First-principles data

crystal	symmetry	system	experiment	theory	remark	result
ferroelectric LiTaO3	-	-	-	the Bethe-Salpeter equation (on r2SCAN's bands)	-	S1 exciton binding energy (BSE) 0.714 eV; singlet–triplet energy gap ΔEST 179.2 meV; first bright exciton's oscillator strength in its most strongly absorbed polarisation 2.4 per nm³; total oscillator strength of the first bright excitonic transition 1.62 per nm³; splitting between the lowest singlet and the first non-dark singlet 0.000 meV; energy separation from S1 to the first bright excitonic state 171 meV
Ca2UF8	No. 139	-	-	r2SCAN+U	-	crystal density 4.70 g/cc; energy relative to the most stable decomposition products 70 meV per atom
In3GaO6	No. 206	-	-	HSE06	-	computed Eg 2.8 eV
AgZn3	No. 194	-	-	r²SCAN	-	magnetization M 0.0 μB per atom
KCuTe	No. 194	-	-	r2SCAN, of the electrons alone, at long wavelengths	-	birefringence magnitude 0.824; refractive index 2.553
AcMn2O6	P-31m	gap: HSE06, wavelength: 193, period: 100, width: 30, height: 150	-	an index that was given by hand	with an index that was given by hand	wire-grid extinction ratio (ER) at λ = 193 nm 19.9 dB; wire-grid transmission for the passed polarisation at 193 nm 36 %; film RI at 193 nm 1.95; film extinction coefficient at 193 nm 0.78
GdMgScO4	No. 62	temperature: 300	-	Boltzmann equation in r2SCAN	-	mean ratio of phonon line width to phonon frequency at 300 K (DFT-BTE, r2SCAN) 2.65 %; wave-like tunneling fraction of the lattice thermal conductivity at 300 K from the Boltzmann transport equation with r2SCAN 10.86 %
Au4GeO4	P42/n	-	-	r²SCAN	-	shear elastic modulus 11 GPa; elastic modulus (E) 32 GPa
Zn5Se4S	No. 160	-	-	r²SCAN	-	shear elastic modulus 31 GPa; elastic modulus (E) 81 GPa
Sr2ZnAl3	No. 8	(20-1)-oriented surface	-	PBEsol	-	surface formation energy 0.7 J/m²
Fe5B2	No. 65	-	-	r2SCAN+rVV10	-	formation energy per atom -0.2 eV atom⁻¹
scheelite-type AgTcO4	I41/a	(101) surface	-	r²SCAN	-	surface formation energy 0.3 J/m²
CaSc2Te4	C2/m	temperature: 300	-	Boltzmann equation in r2SCAN+rVV10	-	average lattice thermal conductivity at 300 K from the Boltzmann transport equation with r2SCAN 3.69 W/mK; lattice thermal conductivity along the least conductive direction at 300 K (BTE, r2SCAN) 2.25 W/mK; lattice thermal conductivity anisotropy ratio κ_max/κ_min at 300 K (BTE, r2SCAN) 2.24; mean ratio of phonon line width to phonon frequency at 300 K (DFT-BTE, r2SCAN) 1.72 %; wave-like tunneling fraction of the lattice thermal conductivity at 300 K from the Boltzmann transport equation with r2SCAN 3.09 %
Cd2Si2As3P	No. 5	-	-	r²SCAN	-	formation energy per atom -0.2 eV atom⁻¹
MgB2C2	No. 58	-	-	r2SCAN+rVV10	-	bulk elastic modulus 148 GPa
LaLuO3	Pnma	(110) surface	-	r²SCAN	-	surface formation energy 1.4 J/m²
Sm2Bi2Ti3O12	No. 139	-	-	r²SCAN	-	formation energy per atom -2.9 eV atom⁻¹
2H β-GaSe	-	-	GaSe (phase not stated): thermal conductivity 9 W/(m K) (in the basal plane)	Boltzmann equation in r2SCAN+rVV10	-	wave-like tunneling fraction of the lattice thermal conductivity at 300 K from the Boltzmann transport equation with r2SCAN 0.22 %; lattice thermal conductivity anisotropy ratio κ_max/κ_min at 300 K (BTE, r2SCAN) 14.14; lattice thermal conductivity along the least conductive direction at 300 K (BTE, r2SCAN) 1.89 W/mK; mean ratio of phonon line width to phonon frequency at 300 K (DFT-BTE, r2SCAN) 0.70 %; average lattice thermal conductivity at 300 K from the Boltzmann transport equation with r2SCAN 18.42 W/mK
Fe4Co8GaSi3	No. 166	-	-	r²SCAN	-	volume 11 Å3/atom
AgZnGaS3	I-42d	carriers: holes	-	HSE06 with spin-orbit coupling where it matters, at 300 K	-	hole density-of-states effective mass (HSE06) 1.52 m_0
Cd3ZnSe4	No. 121	-	-	r²SCAN	-	crystal density 5.50 g/cc; energy relative to the most stable decomposition products 5 meV per atom; cohesive energy 2.63 eV atom⁻¹
Ca5Ga6O14	No. 36	-	-	PBE0	-	volume 14 Å3/atom
Ba4Ga2O7	No. 14	-	-	HSE06	-	clamped-ion dielectric permittivity ε(∞) 3.45; lowest optical phonon frequency at Γ 35 cm^-1; max. Gamma-point phonon frequency (incl. LO/TO splitting) 710 cm^-1
Hg2ZnTe2S	No. 36	-	-	r2SCAN+rVV10	-	formation energy per atom -0.3 eV atom⁻¹
pyrite-type MgTe2	-	-	-	HSE06	-	magnetization M 0.0 μB per atom
Fe7Ge	No. 225	-	-	r²SCAN	-	crystal density 7.90 g/cc; energy relative to the most stable decomposition products 79 meV per atom; cohesive energy 4.54 eV atom⁻¹; D(EF) 0.64 per eV per atom
Zr3N4	Pnma	-	-	HSE06	-	a-axis lattice thermal conductivity at 300 K (BTE, HSE06) 3.31 W/mK; BTE-calculated LTC along the b axis at 300 K using HSE06 8.62 W/mK; lattice thermal conductivity along the c axis at 300 K (BTE, HSE06) 3.88 W/mK; mean free path above which phonons carry half of the heat at 300 K (Boltzmann transport, HSE06) 11.7 nm; directionally averaged lattice thermal conductivity κL of the isotopically pure crystal at 300 K from the HSE06 phonon BTE 5.35 W/mK; four-phonon scattering fraction for heat-carrying phonons at 300 K (BTE, HSE06) 7.7 %
ZrAs	Fm-3m	-	-	r²SCAN	-	r2SCAN superconducting gap anisotropy on the Fermi surface 68 %; clean-limit coherence length (r2SCAN) 72 nm; clean-limit London penetration depth (r2SCAN) 45 nm; λ⟨ω²⟩ (r2SCAN) 196 meV²; Allen-Dynes logarithmic average frequency ωln calculated with the r2SCAN functional 12.5 meV
Th4Ge3S	No. 166	-	-	r2SCAN+rVV10	-	volume 27 Å3/atom
orthorhombic CaHfO3	Pnma	-	-	TASK	-	computed Eg 5.8 eV
Y3InO6	No. 148	-	-	r2SCAN+rVV10	-	volume 14 Å3/atom
SrZn2O3	No. 36	-	-	PBE0	-	volume 14 Å3/atom